First-principles data

PBE gives BaSrHfSnO6 (space group I-4, #82) (remark: doubtful) a directionally averaged hole effective mass (harmonic mean) of 1.935 m_0.